First-principles data

Within rVV10, Sn replacing S (Sn_S) in O3 S1 (space group P21/c) (site fraction 1/8) is found to have a calculated widest gap in the density of states around EF of 1.669 eV and a calculated E_LUMO − E_HOMO of 0.901 eV.

A neutral Zn-on-Sn antisite defect (Zn_Sn) (site 2 of 4) in a sheet of Mg1 O6 Sn4 Zn1 (cell size N_atoms = 36) was studied in r2SCAN+D3(BJ) (remark: doubtful), where its IP equals 5.32 eV.

Within HSE, Al2 As6 B1 Ga2 In1 (space group Cm) is found to have a ρ of 4.830 g/cm3, an average nearest-neighbour interatomic distance of 2.346 Å, a cell parameter a of 20.56 Å, a unit-cell parameter b of 3.949 Å, a length of lattice vector c of 6.883 Å and a cell angle beta (conventional cell) of 108.9 deg.

CdHgZn2S3Se (space group Cm) was studied in GGA-PBEsol (remark: doubtful), where its average ε∞ equals 7.455 and its orientationally averaged refractive index in the long-wavelength limit equals 2.730.

A neutral Ti vacancy (V_Ti) in Au1 Mo1 Ti2 (space group Fm-3m) (32-atom cell, chemical potentials of the pure elements) was studied in GGA-PBEsol, where its formation enthalpy equals 2.65 eV.

La replacing Zr (La_Zr) in F1 Nb1 O4 Zr1 (space group P2221) (site fraction 1/4) was studied in r2SCAN0 (remark: doubtful), where its M_tot per cell equals 0.500 μ_B and its largest on-site spin moment equals 0.088 μ_B.

N substituting for O (site 3 of 3) in a sheet of NpSeO5 (10% N) was studied in GGA-PBEsol (remark: doubtful), where its E_vac − EF equals 5.94 eV.

Within AM05, PdNi2S4 (space group I41/amd) is found to have a density of states within about 0.4 eV of the Fermi energy of 0.554 states/eV per atom.

Cu3 Eu2 Ga4 Zn1 (space group Cm) was studied in PET-OMat-S (machine-learned potential), where its bulk modulus K equals 66 GPa.

Within GGA-PBEsol, Sc5AuAl4 (space group P4/mmm) is found to have a density of states within about 0.4 eV of the Fermi energy of 0.683 states/eV per atom.

Within SevenNet-l3i5 (machine-learned potential), ScInCrF6 (space group C2) is found to have a volume per atom of 18.5 A^3/atom.

Within GGA-PBEsol, a neutral C vacancy in LaCoC (space group P42/mmc) (24-atom cell, from the pure elements) is found to have a formation enthalpy of 1.57 eV.